Within r²SCAN, a stack of amorphous SiO2 between W(110) electrodes with 1.8 more O per nm² (interface 2) (remark: one small model of the interface) is found to have a W–O bond density at the electrode/oxide interface of 15.0 per nm², an average W-O bond length across the metal gate/oxide interface of 2.16 Å, a W–Si bond density at the electrode/oxide interface of 2.6 per nm² and an average W-Si bond length across the metal gate/oxide interface of 2.59 Å.